Simulation summary

With r²SCAN, we obtain for orthorhombic ordered TaW₂.₅Mo₀.₅ (Pbam, #55) an ωp of 6.10 eV, an rms band velocity at the Fermi level of 8.09 ×10⁵ m/s, an interconnect figure of merit ρλ of 11.9 ×10⁻¹⁶ Ω m², a lowest free-carrier plasma energy of 5.59 eV, a Drude plasma energy (maximum over directions) of 6.40 eV and a resistivity scaling figure of merit ρλ for the best axis of 10.8 ×10⁻¹⁶ Ω m².

Calculations on monoclinic BiMo₂S₂ (P2₁/m, #11) with r²SCAN yield an ωp of 2.66 eV, an rms band velocity at the Fermi level of 3.68 ×10⁵ m/s, an interconnect figure of merit ρλ of 28.3 ×10⁻¹⁶ Ω m², a lowest free-carrier plasma energy of 1.24 eV, a Drude plasma energy (maximum over directions) of 4.05 eV and a resistivity scaling figure of merit ρλ for the best axis of 13.3 ×10⁻¹⁶ Ω m².

With r²SCAN, we obtain for orthorhombic Y₃Si (Pnma, #62) an ωp of 1.23 eV, an rms band velocity at the Fermi level of 2.08 ×10⁵ m/s, an interconnect figure of merit ρλ of 70.8 ×10⁻¹⁶ Ω m², a lowest free-carrier plasma energy of 1.07 eV, a Drude plasma energy (maximum over directions) of 1.31 eV and a resistivity scaling figure of merit ρλ for the best axis of 60.0 ×10⁻¹⁶ Ω m².

With r²SCAN, we obtain for Sc4Ga3Sn (Pmm2) an ωp of 3.09 eV, an rms band velocity at the Fermi level of 3.08 ×10⁵ m/s, an interconnect figure of merit ρλ of 16.9 ×10⁻¹⁶ Ω m², a lowest free-carrier plasma energy of 2.58 eV, a Drude plasma energy (maximum over directions) of 3.89 eV and a resistivity scaling figure of merit ρλ for the best axis of 10.4 ×10⁻¹⁶ Ω m².

With r²SCAN, we obtain for ZrNiAs (P-6m2) an ωp of 4.19 eV, an rms band velocity at the Fermi level of 4.05 ×10⁵ m/s, an interconnect figure of merit ρλ of 12.1 ×10⁻¹⁶ Ω m², a lowest free-carrier plasma energy of 4.01 eV, a Drude plasma energy (maximum over directions) of 4.52 eV and a resistivity scaling figure of merit ρλ for the best axis of 9.75 ×10⁻¹⁶ Ω m².

With r²SCAN, we obtain for monoclinic Fe₇Ni₃ (C2/m, #12) an ωp of 6.13 eV, an rms band velocity at the Fermi level of 4.98 ×10⁵ m/s, an interconnect figure of merit ρλ of 9.84 ×10⁻¹⁶ Ω m², a lowest free-carrier plasma energy of 5.93 eV, a Drude plasma energy (maximum over directions) of 6.23 eV and a resistivity scaling figure of merit ρλ for the best axis of 8.07 ×10⁻¹⁶ Ω m².

Calculations on AuZn2Sn (Cm) with r²SCAN yield an ωp of 7.12 eV, an rms band velocity at the Fermi level of 10.9 ×10⁵ m/s, an interconnect figure of merit ρλ of 11.1 ×10⁻¹⁶ Ω m², a lowest free-carrier plasma energy of 6.56 eV, a Drude plasma energy (maximum over directions) of 7.40 eV and a resistivity scaling figure of merit ρλ for the best axis of 10.2 ×10⁻¹⁶ Ω m².

With r²SCAN, we obtain for hexagonal SrPtAs (P6̄m2, #187) an ωp of 4.93 eV, an rms band velocity at the Fermi level of 6.80 ×10⁵ m/s, an interconnect figure of merit ρλ of 15.2 ×10⁻¹⁶ Ω m², a lowest free-carrier plasma energy of 2.07 eV, a Drude plasma energy (maximum over directions) of 5.85 eV and a resistivity scaling figure of merit ρλ for the best axis of 11.5 ×10⁻¹⁶ Ω m².

With r²SCAN, we obtain for tetragonal BaCuAgGe₂ (I4̄m2, #119) an ωp of 5.31 eV, an rms band velocity at the Fermi level of 8.01 ×10⁵ m/s, an interconnect figure of merit ρλ of 14.3 ×10⁻¹⁶ Ω m², a lowest free-carrier plasma energy of 4.78 eV, a Drude plasma energy (maximum over directions) of 6.25 eV and a resistivity scaling figure of merit ρλ for the best axis of 11.4 ×10⁻¹⁶ Ω m².

With r²SCAN, we obtain for tetragonal NbRh₅Ge (P4/mmm, #123) an ωp of 4.76 eV, an rms band velocity at the Fermi level of 4.93 ×10⁵ m/s, an interconnect figure of merit ρλ of 11.7 ×10⁻¹⁶ Ω m², a lowest free-carrier plasma energy of 4.59 eV, a Drude plasma energy (maximum over directions) of 5.06 eV and a resistivity scaling figure of merit ρλ for the best axis of 10.2 ×10⁻¹⁶ Ω m².

Calculations on orthorhombic La₃GaTe₂ (Fddd, #70) with r²SCAN+rVV10 yield an ωp of 0.97 eV, an rms band velocity at the Fermi level of 1.95 ×10⁵ m/s, an interconnect figure of merit ρλ of 114 ×10⁻¹⁶ Ω m², a lowest free-carrier plasma energy of 0.84 eV, a Drude plasma energy (maximum over directions) of 1.09 eV and a resistivity scaling figure of merit ρλ for the best axis of 92.4 ×10⁻¹⁶ Ω m².

Calculations on rhombohedral Pt₃Se₄ (R3̄m, #166) with r²SCAN+rVV10 yield an ωp of 3.90 eV, an rms band velocity at the Fermi level of 6.15 ×10⁵ m/s, an interconnect figure of merit ρλ of 20.6 ×10⁻¹⁶ Ω m², a lowest free-carrier plasma energy of 2.51 eV, a Drude plasma energy (maximum over directions) of 4.43 eV and a resistivity scaling figure of merit ρλ for the best axis of 16.1 ×10⁻¹⁶ Ω m².

With r²SCAN, we obtain for Y2ScPtAu2In3 (Amm2) an ωp of 3.54 eV, an rms band velocity at the Fermi level of 4.93 ×10⁵ m/s, an interconnect figure of merit ρλ of 19.9 ×10⁻¹⁶ Ω m², a lowest free-carrier plasma energy of 2.34 eV, a Drude plasma energy (maximum over directions) of 5.15 eV and a resistivity scaling figure of merit ρλ for the best axis of 9.73 ×10⁻¹⁶ Ω m².

With r²SCAN, we obtain for YMn2Si2C (P4/mmm) an ωp of 3.49 eV, an rms band velocity at the Fermi level of 4.40 ×10⁵ m/s, an interconnect figure of merit ρλ of 18.7 ×10⁻¹⁶ Ω m², a lowest free-carrier plasma energy of 2.92 eV, a Drude plasma energy (maximum over directions) of 4.42 eV and a resistivity scaling figure of merit ρλ for the best axis of 12.1 ×10⁻¹⁶ Ω m².

With r²SCAN, we obtain for orthorhombic Y₂Ir₃Si₄ (Cmce, #64) an ωp of 3.34 eV, an rms band velocity at the Fermi level of 4.32 ×10⁵ m/s, an interconnect figure of merit ρλ of 21.9 ×10⁻¹⁶ Ω m², a lowest free-carrier plasma energy of 2.89 eV, a Drude plasma energy (maximum over directions) of 4.00 eV and a resistivity scaling figure of merit ρλ for the best axis of 16.9 ×10⁻¹⁶ Ω m².

Calculations on orthorhombic Mg₃RuGa₂ (Immm, #71) with r²SCAN yield an ωp of 4.81 eV, an rms band velocity at the Fermi level of 6.65 ×10⁵ m/s, an interconnect figure of merit ρλ of 15.4 ×10⁻¹⁶ Ω m², a lowest free-carrier plasma energy of 3.75 eV, a Drude plasma energy (maximum over directions) of 6.02 eV and a resistivity scaling figure of merit ρλ for the best axis of 10.5 ×10⁻¹⁶ Ω m².

With r²SCAN, we obtain for CaPt3Sn2 (P6/mmm) an ωp of 5.45 eV, an rms band velocity at the Fermi level of 5.94 ×10⁵ m/s, an interconnect figure of merit ρλ of 12.5 ×10⁻¹⁶ Ω m², a lowest free-carrier plasma energy of 3.65 eV, a Drude plasma energy (maximum over directions) of 7.91 eV and a resistivity scaling figure of merit ρλ for the best axis of 6.90 ×10⁻¹⁶ Ω m².

With r²SCAN, we obtain for tetragonal HfNi₃Pt₄ (I4/mmm, #139) an ωp of 3.28 eV, an rms band velocity at the Fermi level of 2.48 ×10⁵ m/s, an interconnect figure of merit ρλ of 14.0 ×10⁻¹⁶ Ω m², a lowest free-carrier plasma energy of 2.71 eV, a Drude plasma energy (maximum over directions) of 3.52 eV and a resistivity scaling figure of merit ρλ for the best axis of 12.1 ×10⁻¹⁶ Ω m².

With r²SCAN, we obtain for trigonal Ba₂NiZn₆ (P3̄m1, #164) an ωp of 3.98 eV, an rms band velocity at the Fermi level of 5.15 ×10⁵ m/s, an interconnect figure of merit ρλ of 17.1 ×10⁻¹⁶ Ω m², a lowest free-carrier plasma energy of 3.55 eV, a Drude plasma energy (maximum over directions) of 4.71 eV and a resistivity scaling figure of merit ρλ for the best axis of 12.6 ×10⁻¹⁶ Ω m².

Calculations on ScVB4 (P6/mmm) with r²SCAN yield an ωp of 3.86 eV, an rms band velocity at the Fermi level of 4.83 ×10⁵ m/s, an interconnect figure of merit ρλ of 17.1 ×10⁻¹⁶ Ω m², a lowest free-carrier plasma energy of 2.87 eV, a Drude plasma energy (maximum over directions) of 4.27 eV and a resistivity scaling figure of merit ρλ for the best axis of 13.8 ×10⁻¹⁶ Ω m².

Calculations on orthorhombic Mg₃Rh₃Zn (Cmmm, #65) with r²SCAN yield an ωp of 4.84 eV, an rms band velocity at the Fermi level of 6.15 ×10⁵ m/s, an interconnect figure of merit ρλ of 13.5 ×10⁻¹⁶ Ω m², a lowest free-carrier plasma energy of 4.65 eV, a Drude plasma energy (maximum over directions) of 5.13 eV and a resistivity scaling figure of merit ρλ for the best axis of 12.0 ×10⁻¹⁶ Ω m².

Calculations on La2PtAu (P21/m) with r²SCAN yield an ωp of 4.51 eV, an rms band velocity at the Fermi level of 5.22 ×10⁵ m/s, an interconnect figure of merit ρλ of 13.3 ×10⁻¹⁶ Ω m², a lowest free-carrier plasma energy of 4.16 eV, a Drude plasma energy (maximum over directions) of 4.86 eV and a resistivity scaling figure of merit ρλ for the best axis of 11.7 ×10⁻¹⁶ Ω m².

With r²SCAN, we obtain for ScRuPtGa (F-43m) an ωp of 2.56 eV, an rms band velocity at the Fermi level of 6.23 ×10⁵ m/s and an interconnect figure of merit ρλ of 49.6 ×10⁻¹⁶ Ω m².

With r²SCAN, we obtain for monoclinic Ag₇S₅ (C2/m, #12) an ωp of 3.14 eV, an rms band velocity at the Fermi level of 4.84 ×10⁵ m/s, an interconnect figure of merit ρλ of 25.5 ×10⁻¹⁶ Ω m², a lowest free-carrier plasma energy of 1.15 eV, a Drude plasma energy (maximum over directions) of 5.10 eV and a resistivity scaling figure of merit ρλ for the best axis of 10.0 ×10⁻¹⁶ Ω m².

Calculations on Ba5Mg4Zn4 (I4/m) with r²SCAN yield an ωp of 2.29 eV, an rms band velocity at the Fermi level of 2.89 ×10⁵ m/s, an interconnect figure of merit ρλ of 29.6 ×10⁻¹⁶ Ω m², a lowest free-carrier plasma energy of 1.80 eV, a Drude plasma energy (maximum over directions) of 3.03 eV and a resistivity scaling figure of merit ρλ for the best axis of 17.3 ×10⁻¹⁶ Ω m².

With r²SCAN+rVV10, we obtain for monoclinic La₆CP₂Se₃ (C2/m, #12) an ωp of 3.29 eV, an rms band velocity at the Fermi level of 5.68 ×10⁵ m/s, an interconnect figure of merit ρλ of 26.9 ×10⁻¹⁶ Ω m², a lowest free-carrier plasma energy of 3.06 eV, a Drude plasma energy (maximum over directions) of 3.43 eV and a resistivity scaling figure of merit ρλ for the best axis of 24.1 ×10⁻¹⁶ Ω m².

Calculations on monoclinic Hf₂TiNi₂Rh₂As₄ (Pm, #6) with r²SCAN yield an ωp of 2.08 eV, an rms band velocity at the Fermi level of 2.07 ×10⁵ m/s, an interconnect figure of merit ρλ of 25.3 ×10⁻¹⁶ Ω m², a lowest free-carrier plasma energy of 1.31 eV, a Drude plasma energy (maximum over directions) of 2.51 eV and a resistivity scaling figure of merit ρλ for the best axis of 17.8 ×10⁻¹⁶ Ω m².

Calculations on rhombohedral BaCaNiGa (R3m, #160) with r²SCAN+rVV10 yield an ωp of 2.74 eV, an rms band velocity at the Fermi level of 3.12 ×10⁵ m/s, an interconnect figure of merit ρλ of 23.5 ×10⁻¹⁶ Ω m², a lowest free-carrier plasma energy of 1.39 eV, a Drude plasma energy (maximum over directions) of 3.21 eV and a resistivity scaling figure of merit ρλ for the best axis of 18.3 ×10⁻¹⁶ Ω m².

Calculations on monoclinic Ni₈PdPt₆ (C2/m, #12) with r²SCAN yield an ωp of 4.48 eV, an rms band velocity at the Fermi level of 3.39 ×10⁵ m/s, an interconnect figure of merit ρλ of 11.0 ×10⁻¹⁶ Ω m², a lowest free-carrier plasma energy of 4.20 eV, a Drude plasma energy (maximum over directions) of 4.85 eV and a resistivity scaling figure of merit ρλ for the best axis of 9.52 ×10⁻¹⁶ Ω m².

Calculations on orthorhombic SrFe₂AsN (Cmcm, #63) with r²SCAN yield an ωp of 0.73 eV, an rms band velocity at the Fermi level of 1.90 ×10⁵ m/s, an interconnect figure of merit ρλ of 204 ×10⁻¹⁶ Ω m², a lowest free-carrier plasma energy of 0.39 eV, a Drude plasma energy (maximum over directions) of 1.01 eV and a resistivity scaling figure of merit ρλ for the best axis of 125 ×10⁻¹⁶ Ω m².

Calculations on LaAu3Si2 (C2/m) with r²SCAN yield an ωp of 3.55 eV, an rms band velocity at the Fermi level of 5.28 ×10⁵ m/s, an interconnect figure of merit ρλ of 22.7 ×10⁻¹⁶ Ω m², a lowest free-carrier plasma energy of 2.60 eV, a Drude plasma energy (maximum over directions) of 4.34 eV and a resistivity scaling figure of merit ρλ for the best axis of 16.1 ×10⁻¹⁶ Ω m².

With r²SCAN, we obtain for monoclinic Y₃Mg₂Zn₂ (C2/m, #12) an ωp of 3.03 eV, an rms band velocity at the Fermi level of 3.23 ×10⁵ m/s, an interconnect figure of merit ρλ of 18.4 ×10⁻¹⁶ Ω m², a lowest free-carrier plasma energy of 2.73 eV, a Drude plasma energy (maximum over directions) of 3.53 eV and a resistivity scaling figure of merit ρλ for the best axis of 14.3 ×10⁻¹⁶ Ω m².